Calculated properties

Formula  System  Method  Remark  Stable charge across the gap of 4H-SiC [e]
a Si vacancy with added 4 H near the interface of SiO2 on the polar faces of 4H-SiC  0.7 Å into the 4H-SiC from interface 1, the Si face, (0001), of 4H-SiC against SiO2  HSE  one site in one model; shallow levels aren't counted  0.00